DFT results

Compound, Case, Theory, Remark, ¹⁷O NMR quadrupolar coupling parameter C_Q [MHz], Asymmetry parameter of the nuclear quadrupole interaction
non-crystalline InGaZnO4, "O atom (bonded to 3 In and 1 Ga at 1.89 to 2.52 Å), defect-free, quenched sample 1", DFT (r2SCAN), such values missed their lab check; a learned potential made the glass, 3.44, 0.39